Computed values

surface reaction TiI₄* + SiCl₃* → TiI₃* + SiCl₃I* on the Si-terminated C49-TiSi₂(021) surface (axes a < c < b); harmonic transition-state theory on RPBE//rev-vdW-DF2 (remark: the surface itself rearranges; the barrier may be too low, as DFT didn't follow the whole path); log10 of the forward rate coefficient in s⁻¹ per surface site at 200 °C, for unit coverages of the reactants: -1.1; log10 of the forward rate coefficient in s⁻¹ per surface site at 300 °C, for unit coverages of the reactants: 1.4; log10 of the forward rate coefficient in s⁻¹ per surface site at 400 °C, for unit coverages of the reactants: 3.1; log10 of the reverse rate coefficient in s⁻¹ per surface site at 300 °C, for unit coverages of the reacting species: 4.0
splitting of adsorbed CH₃CCHC into adsorbed CH₂CCHC and one hydrogen adatom on the silicon-terminated (210) face of HfSi (axis lengths b < c < a); harmonic transition-state theory on r²SCAN+rVV10//rev-vdW-DF2 (remark: the same calculation in rev-vdW-DF2 missed its lab check on barriers); log10 kf(200 °C) in s⁻¹: 4.0; log10 kf(300 °C) in s⁻¹: 5.6; log10 kf(400 °C) in s⁻¹: 6.7; log10 of the reverse rate coefficient in s⁻¹ per surface site at 300 °C, for unit coverages of the reacting species: 7.9
SiF₂(a) → SiF(a) + F(a) on the Ir(100) facet; harmonic transition-state theory on rev-vdW-DF2 (remark: this method missed its lab check on barriers); log10 kf(200 °C) in s⁻¹: 2.9; log10 kf(300 °C) in s⁻¹: 4.6; log10 kf(400 °C) in s⁻¹: 5.7; log10 of the reverse rate coefficient in s⁻¹ per surface site at 300 °C, for unit coverages of the reacting species: 7.5; log10 of the reaction probability per gas-surface collision at 300 °C: 0.0
reaction Al(N(CH₃)₂)2(EtCp)* → Al(N(CH₃)₂)2* + (EtCp)* on Al-terminated RuAl(100); harmonic transition-state theory on optB88-vdW//rev-vdW-DF2 (remark: the same calculation in rev-vdW-DF2 missed its lab check on barriers; an adsorbate's ring lies on the surface, and has nearly left its metal); log10 kf(200 °C) in s⁻¹: 8.2; log10 kf(300 °C) in s⁻¹: 9.2; log10 kf(400 °C) in s⁻¹: 10.0
the reaction Si2H6* → SiH3SiH2* + H* on Si-terminated TaSi2(10-12) precovered with 6.5 I per nm², 1.53 nm² cell; harmonic transition-state theory on rev-vdW-DF2 (remark: this method missed its lab check on clean surfaces' barriers; the surface itself rearranges; an adsorbed state may be short-lived; the layer rearranges into a higher form than its reference, and a lower one may exist; the search may have missed a lower arrangement of the layer); log10 kf(200 °C) in s⁻¹: -1.7; log10 kf(300 °C) in s⁻¹: 0.4; log10 kf(400 °C) in s⁻¹: 1.8; log10 of the reverse rate coefficient in s⁻¹ per surface site at 300 °C, for unit coverages of the reacting species: 9.2
SiH₃N(CH₃)₂* → SiH₂N(CH₃)₂* + H* on the Sc/Si-terminated ScSi(010) surface (lattice constants c < a < b); harmonic transition-state theory on r²SCAN+rVV10//rev-vdW-DF2 (remark: the same calculation in rev-vdW-DF2 missed its lab check on barriers; no saddle, as the path falls straight to the products); log10 kf(200 °C) in s⁻¹: 11.6; log10 kf(300 °C) in s⁻¹: 11.8; log10 kf(400 °C) in s⁻¹: 12.0; log10 of the reverse rate coefficient in s⁻¹ per surface site at 300 °C, for unit coverages of the reacting species: 9.6; log10 of the reaction probability per gas-surface collision at 300 °C: 0.0
reaction NiH(tmeda)Cl* → Ni(tmeda)Cl* + H* on Al-terminated Ni2Al3(10-11), tmeda: tetramethylethylenediamine; harmonic transition-state theory on rev-vdW-DF2 (remark: this method missed its lab check on barriers); log10 kf(200 °C) in s⁻¹: 8.5; log10 kf(300 °C) in s⁻¹: 9.4; log10 kf(400 °C) in s⁻¹: 10.0; log10 of the reverse rate coefficient in s⁻¹ per surface site at 300 °C, for unit coverages of the reacting species: 8.4
reaction Cu(dmap)2* → Cu(CH3N(CH3)CH2CH(CH2)O)(dmap)* + H* on Al-terminated θ-CuAl2(001), dmap: 1-dimethylamino-2-propoxide; harmonic transition-state theory on optB88-vdW//rev-vdW-DF2 (remark: the same calculation in rev-vdW-DF2 missed its lab check on barriers; a bond is so stretched that an adsorbate may be little more than its pieces); log10 kf(200 °C) in s⁻¹: -4.5; log10 kf(300 °C) in s⁻¹: -1.4; log10 kf(400 °C) in s⁻¹: 0.8